Calculated properties

Q: What does PET-OMAD-S+D3(BJ) (machine-learned potential) give for In3GaSe3S (P3m1) (-1.6% biaxial strain in the (0001) plane)?
A: The elastic strain energy is 4.019 meV atom⁻¹ and the average in-plane stress (tensile positive) is -1.595 GPa.

Task: estimate the PET-MAD-S 1.6 (machine-learned potential) result for WMo3N4 (P-3m1).
Answer: bulk elastic modulus 281 GPa

Task: estimate the GGA-PBEsol result for Sr2ZrTiO6 (I4/m).
Answer: static k value 73.8

Q: What does r2SCAN meta-GGA give for HfTiGe2Si2 (F222)?
A: The near-Fermi-level density of states (DOS, window half-width ≈ 0.2 eV) is 0.322 states/eV per atom.